Simulation summary

Crystal & Space group & Case & Functional & Result \\
\hline
ordered TiSe$_{2.5}$S$_{0.5}$ & Pm, monoclinic & - & DFT-LDA & density of states N(E) averaged over approximately E$_F$ ± 0.2 eV 0.153 states/eV per atom \\
HgZnSSe & P2/m, monoclinic & - & GGA-PBEsol & formation energy -0.21 eV atom⁻¹ \\
Bi$_4$InSe$_7$ & P$\bar{3}$m1, trigonal & -1% biaxial strain in the (0001) plane & r²SCAN+D3(BJ) & a-axis lattice constant 4.107 Å; c 23.09 Å; mass density 7.401 g/cm³; mean nearest-neighbour distance 2.872 Å; d$_{min}$(Bi–first shell) 2.838 Å; maximum first-shell Bi–neighbour separation r$_{max}$ 3.103 Å \\
InTi$_4$GeN$_2$ & P$\bar{6}$m2, hexagonal & - & optB88-vdW & density of states N(E) averaged over approximately E$_F$ ± 0.2 eV 0.573 states/eV per atom \\
CNaO5Pu & P6_3/mmc, no. 194 & - & PBEsol+SOC & average electron effective mass 4.99 m₀ \\
NbRu5C4 & P4/mmm & - & r²SCAN & mass density 9.797 g/cm³; mean nearest-neighbour distance 2.207 Å; a-axis lattice constant 2.701 Å; c 15.02 Å; average distance from the C site to its 8 nearest neighbors 2.345 Å \\
BiCd$_2$SbO$_6$ & R$\bar{3}$, rhombohedral & - & MACE-MPA-0 (machine-learned potential) & elastic stiffness c44 50.05 GPa; isotropic Poisson ratio (VRH) 0.305; longitudinal wave velocity of the polycrystalline aggregate 4.924 km/s; polycrystalline transverse sound velocity 2.609 km/s; Debye characteristic temperature from elastic data 358.9 K \\
BaSn2Te3 & P-3m1 & +1.2% uniaxial strain along [0001] & GGA-PBEsol & theoretical band-gap energy 0.55 eV \\